{"formula": "interstitial carbon close to the interface of SiO₂ with the (112̄0) face of 4H-SiC", "case": "1.3 Å into the amorphous SiO2 from interface 2, bonded to 1 C + 1 H + 1 O + 1 Si at charge +2, bonded to 1 O + 2 Si at charge -2", "xc": "HSE06 hybrid DFT", "remark": "one site in one model", "net spin moment, q = -2 [μ_B]": 0.00, "shortest bond distance from the C atom, to a neighbouring O, charge state -2 [angstrom]": 1.447, "IAO charge on the carbon atom (q = -2) [e]": -0.76}
{"formula": "O vacancy with added H and F near the interface of monoclinic HfO2(001) on amorphous SiO2", "case": "0.7 Å into the monoclinic HfO2 from interface 1", "xc": "HSE06 hybrid DFT", "remark": "one site in one model", "net spin moment, q = +2 [μ_B]": 0.00}
{"formula": "near-interfacial V_O center in the SiO₂ (amorphous)/β-Ga₂O₃(010) stack", "case": "0.9 Å into the β-Ga2O3 from interface 1, at a site bonded to 3 Ga", "xc": "HSE06 hybrid DFT", "remark": "one site in one model", "net spin moment, q = 0 [μ_B]": 0.00, "closest Ga–Ga distance across the vacancy at charge 0 [angstrom]": 2.58}
{"formula": "near-interface B_Si–H complex in SiO₂/Si(001) model 2", "case": "8.0 Å into the Si from interface 1", "xc": "HSE06 hybrid DFT", "remark": "one site in one model; the passivant doesn't stay bonded at the defect; its depth differs with its charge", "net spin moment, q = -2 [μ_B]": 0.00}
{"formula": "vacant O site near the boundary between non-crystalline La₂O₃ and non-crystalline SiO₂", "case": "1.8 Å into the amorphous La2O3 from interface 1, at a site bonded to 4 La", "xc": "HSE06 hybrid DFT", "remark": "one site in one model", "net spin moment, q = 0 [μ_B]": 0.00, "closest La–La distance across the vacancy at charge 0 [angstrom]": 4.00}
{"formula": "O-vacancy complex with 2 N in place of 2 neighboring O, near the interface between amorphous SiO₂ and the amorphous InGaZnO₄ beneath it", "case": "1.6 Å into the amorphous SiO2 from interface 1", "xc": "HSE06 hybrid DFT", "remark": "one site in one model", "net spin moment, q = +3 [μ_B]": 1, "highest Hirshfeld atomic spin density, on N, q = +3 [μ_B]": 0.57}
{"formula": "defect-free freestanding 1H-WSe₂ monolayer with one B atom on it", "case": "where it lands", "xc": "HSE06-D3(BJ) on r2SCAN+rVV10 geometries", "remark": "bonds of the sheet break open", "total spin magnetic moment [μ_B]": 1, "calculated E_gap(Γ) for a sheet supercell of 81 atoms [eV]": 0.98}
{"formula": "regular Si-Si bond with added H and Cl near the interface of SiO2 on Si0.75Ge0.25(001) strained to Si", "case": "1.6 Å into the Si0.75Ge0.25 from interface 1", "xc": "HSE06 hybrid DFT", "remark": "one site in one model", "net spin moment, q = 0 [μ_B]": 0.00}
{"formula": "an extra Ge atom in hydrogenated amorphous silicon carbide (SiC:H) with 42% H", "case": "charge +2, mean over cells' lowest sites", "xc": "r2SCAN meta-GGA", "remark": "the glass is a bond-switching model; charge or spin leaves the guest in some cells", "total magnetic moment [μ_B]": 0.0}
{"formula": "near-interface interstitial H atom in the Al₂O₃-on-In₀.₅Ga₀.₅As(110) stack", "case": "0.3 Å into the amorphous Al2O3 from interface 2, the lower (110) face of In0.5Ga0.5As against Al2O3, bonded to 1 As at charge +1, bonded to 1 As at charge -1", "xc": "HSE06 hybrid DFT", "remark": "one site in one model", "net spin moment, q = -1 [μ_B]": 0.00, "shortest bond distance from the H atom, to a neighbouring As, charge state -1 [angstrom]": 1.519, "IAO charge on the hydrogen atom (q = -1) [e]": -0.01}
{"formula": "O vacancy–H complex in the interface region of Al₂O₃ on the In-terminated (001) surface of InP", "case": "0.1 Å into the amorphous Al2O3 from interface 1, the upper cation-terminated (001) face of InP against Al2O3", "xc": "HSE06 hybrid DFT", "remark": "one site in one model", "net spin moment, q = 0 [μ_B]": 1, "shortest bond distance from the H atom, to a neighbouring Al, charge state 0 [angstrom]": 1.704, "IAO charge on the hydrogen atom (q = 0) [e]": -0.21, "highest Hirshfeld atomic spin density, on In, q = 0 [μ_B]": 0.45}
{"formula": "a Ga vacancy near the interface of pseudomorphic Al0.5Ga0.5N on GaN(0001)", "case": "6.2 Å into the GaN from interface 1, the Ga face, (0001), of GaN against Al0.5Ga0.5N, at a site bonded to 4 N", "xc": "HSE06 hybrid DFT", "remark": "one site in one model; a broken-symmetry spin state", "net spin moment, q = +1 [μ_B]": 0.00, "closest N–N distance across the vacancy at charge +1 [angstrom]": 3.59, "highest Hirshfeld atomic spin density, on N, q = +1 [μ_B]": 0.76}
{"formula": "lone F atom on free-standing monolayer h-BN with one B vacancy whose 3 bordering atoms are exchanged for O", "case": "where it lands", "xc": "RPBE-D3(0) on r2SCAN+rVV10 geometries", "total spin magnetic moment [μ_B]": 1}
{"formula": "V_O–N complex near the a-Al₂O₃/a-InGaZnO₄ interface", "case": "6.6 Å into the amorphous InGaZnO4 from interface 2", "xc": "HSE06 hybrid DFT", "remark": "one site in one model", "net spin moment, q = -1 [μ_B]": 0.00, "shortest bond distance from the N atom, to a neighbouring Ga, charge state -1 [angstrom]": 1.885, "IAO charge on the nitrogen atom (q = -1) [e]": -1.09}
{"formula": "near-interfacial Na_i defect in a SiO₂/Si₃N₄ stack", "case": "4.4 Å into the amorphous Si3N4 from interface 2, bonded to 4 N at charge +1, bonded to 4 N at charge -1", "xc": "HSE06 hybrid DFT", "remark": "one site in one model", "net spin moment, q = +1 [μ_B]": 0.00, "shortest bond distance from the Na atom, to a neighbouring N, charge state +1 [angstrom]": 2.302, "IAO charge on the sodium atom (q = +1) [e]": 0.81}
{"formula": "interstitial H near the interface of amorphous Al2O3 on ZnO(11-20)", "case": "2.3 Å into the ZnO from interface 1, bonded to 1 O at charge +1, bonded to 2 Zn at charge -1", "xc": "HSE06 hybrid DFT", "remark": "one site in one model", "net spin moment, q = +1 [μ_B]": 0.00, "shortest bond distance from the H atom, to a neighbouring O, charge state +1 [angstrom]": 0.969, "IAO charge on the hydrogen atom (q = +1) [e]": 0.33}
{"formula": "a Ga vacancy near the interface of Si3N4 on the polar faces of Al0.25Ga0.75N", "case": "5.8 Å into the Al0.25Ga0.75N from interface 1, the metal face, (0001), of Al0.25Ga0.75N against Si3N4, at a site bonded to 4 N", "xc": "HSE06 hybrid DFT", "remark": "one site in one model; the defect moves or rebonds away from this site", "net spin moment, q = +3 [μ_B]": 0.00, "closest N–N distance across the vacancy at charge +3 [angstrom]": 1.26}
{"formula": "Si vacancy near the SiO₂ interface with fully relaxed (001)-oriented Si₀.₅Ge₀.₅", "case": "8.9 Å into the Si0.5Ge0.5 from interface 2, at a site bonded to 2 Ge + 2 Si", "xc": "HSE06 hybrid DFT", "remark": "one site in one model", "net spin moment, q = +1 [μ_B]": 1, "closest Ge–Ge distance across the vacancy at charge +1 [angstrom]": 3.12, "highest Hirshfeld atomic spin density, on Si, q = +1 [μ_B]": 0.46}
{"formula": "B incorporated in place of trivalent Ge (bonded to three Ge) near the interface of the GeO₂/Ge(001) stack", "case": "0.8 Å into the Ge from interface 1", "xc": "HSE06 hybrid DFT", "remark": "one site in one model", "net spin moment, q = -2 [μ_B]": 0.00, "shortest bond distance from the B atom, to a neighbouring Ge, charge state -2 [angstrom]": 2.002, "IAO charge on the boron atom (q = -2) [e]": -0.73}
{"formula": "substitutional Sn on an Zn site near the amorphous Al₂O₃/amorphous InGaZn₄O₇ interface", "case": "0.3 Å into the amorphous Al2O3 from interface 2, at a site bonded to 3 O", "xc": "HSE06 hybrid DFT", "remark": "one site in one model", "net spin moment, q = 0 [μ_B]": 0.00, "shortest bond distance from the Sn atom, to a neighbouring O, charge state 0 [angstrom]": 2.200, "IAO charge on the tin atom (q = 0) [e]": 1.08}
{"formula": "substitutional In on an Hf site near the amorphous HfO₂/amorphous In₂O₃ interface", "case": "0.4 Å into the amorphous HfO2 from interface 1, at a site bonded to 6 O", "xc": "HSE06 hybrid DFT", "remark": "one site in one model", "net spin moment, q = -1 [μ_B]": 0.00, "shortest bond distance from the In atom, to a neighbouring O, charge state -1 [angstrom]": 2.101, "IAO charge on the indium atom (q = -1) [e]": 1.23}
{"formula": "As vacancy with added H near the interface of Al₂O₃ on GaAs(001) terminated by arsenic", "case": "0.7 Å into the GaAs from interface 1, the upper As-terminated (001) face of GaAs against Al2O3", "xc": "HSE06 hybrid DFT", "remark": "one site in one model; its depth differs with its charge", "net spin moment, q = 0 [μ_B]": 0.00, "shortest bond distance from the H atom, to a neighbouring Al, charge state 0 [angstrom]": 1.654, "IAO charge on the hydrogen atom (q = 0) [e]": -0.24}
{"formula": "interstitial Ge in Si-rich a-SiN:H (13 at.% H)", "case": "charge +4, mean over cells' lowest sites", "xc": "r2SCAN meta-GGA", "remark": "the glass is a bond-switching model", "total magnetic moment [μ_B]": 0.0}
{"formula": "an O vacancy with added N near the interface of amorphous ZrO2 on amorphous Al2O3", "case": "0.1 Å into the amorphous Al2O3 from interface 1", "xc": "HSE06 hybrid DFT", "remark": "one site in one model; the defect moves or rebonds away from this site; its depth differs with its charge", "net spin moment, q = +5 [μ_B]": 0.00, "shortest bond distance from the N atom, to a neighbouring O, charge state +5 [angstrom]": 1.192, "IAO charge on the nitrogen atom (q = +5) [e]": 0.36}
{"formula": "V_O–H complex near the a-Al₂O₃/a-SiO₂ interface", "case": "1.2 Å into the amorphous Al2O3 from interface 2", "xc": "HSE06 hybrid DFT", "remark": "one site in one model; the passivant doesn't stay bonded at the defect", "net spin moment, q = +2 [μ_B]": 1, "shortest bond distance from the H atom, to a neighbouring O, charge state +2 [angstrom]": 0.970, "IAO charge on the hydrogen atom (q = +2) [e]": 0.41, "highest Hirshfeld atomic spin density, on Si, q = +2 [μ_B]": 0.69}
{"formula": "Ga dangling bond with three N back-bonds where Ge replaces the Ga, near the SiO₂/Al₀.₂₅Ga₀.₇₅N interface on the polar faces", "case": "0.5 Å into the Al0.25Ga0.75N from interface 1, the metal face, (0001), of Al0.25Ga0.75N against SiO2", "xc": "HSE06 hybrid DFT", "remark": "one site in one model; the defect moves or rebonds away from this site", "net spin moment, q = +2 [μ_B]": 0.00, "shortest bond distance from the Ge atom, to a neighbouring O, charge state +2 [angstrom]": 1.802, "IAO charge on the germanium atom (q = +2) [e]": 1.37}
{"formula": "Zn on Hf's site near the interface of amorphous HfO2 on amorphous In3GaZn2O8", "case": "1.7 Å into the amorphous HfO2 from interface 2, at a site bonded to 6 O", "xc": "HSE06 hybrid DFT", "remark": "one site in one model", "net spin moment, q = 0 [μ_B]": 0.00, "shortest bond distance from the Zn atom, to a neighbouring O, charge state 0 [angstrom]": 1.942, "IAO charge on the zinc atom (q = 0) [e]": 1.54}
{"formula": "O-deficient site (V_O) with 2 F added, close to the a-HfO₂/a-InGaZnO₄ interface", "case": "2.0 Å into the amorphous InGaZnO4 from interface 2", "xc": "HSE06 hybrid DFT", "remark": "one site in one model", "net spin moment, q = 0 [μ_B]": 0.00}
{"formula": "O vacancy close to the GaN(0001)/Al₂SiO₅ interface", "case": "4.0 Å into the amorphous Al2SiO5 from interface 1, the Ga face, (0001), of GaN against Al2SiO5, at a site bonded to 2 Al + 1 Si", "xc": "HSE06 hybrid DFT", "remark": "one site in one model", "net spin moment, q = +1 [μ_B]": 1, "closest Al–Al distance across the vacancy at charge +1 [angstrom]": 3.32, "highest Hirshfeld atomic spin density, on Al, q = +1 [μ_B]": 0.57}
{"formula": "N on Si's site near the interface of pseudomorphic Si0.75Ge0.25 on Si(001)", "case": "7.2 Å into the Si from interface 1, at a site bonded to 4 Si", "xc": "HSE06 hybrid DFT", "remark": "one site in one model", "net spin moment, q = -1 [μ_B]": 0.00, "shortest bond distance from the N atom, to a neighbouring Si, charge state -1 [angstrom]": 1.816, "IAO charge on the nitrogen atom (q = -1) [e]": -0.99}
{"formula": "one HCl molecule on free-standing monolayer 1H-MoS2 with a vacancy of one Mo and all its six S neighbours", "case": "dissociated and chemisorbed", "xc": "HSE06-D3(BJ) on r2SCAN+rVV10 geometries", "remark": "one such state, which may not be the lowest", "total spin magnetic moment [μ_B]": 0.00, "maximum magnitude of an atomic moment opposed to the main moment, PAW-sphere integrated [μ_B]": 0.68, "max. local moment magnitude (PAW sphere) [μ_B]": 0.72, "calculated E_gap(Γ) for a sheet supercell of 74 atoms [eV]": 0.72}
{"formula": "Au/2H-WSe₂ (adatom on a free-standing monolayer, εxx = εyy = +2%)", "xc": "HSE06 hybrid DFT", "remark": "such sites, shapes and spins missed their lab check", "net spin magnetic moment (q = +1) [μ_B]": 0.0, "nearest-neighbour Au–Se distance in charge state +1 [angstrom]": 2.38, "elevation of the gold atom above the sheet's outer plane of atoms with charge +1 [angstrom]": 2.27, "atomic charge of Au by Bader partitioning, total charge +1 [e]": 0.21, "net spin magnetic moment (q = 0) [μ_B]": 1, "nearest-neighbour Au–Se distance in charge state 0 [angstrom]": 2.58}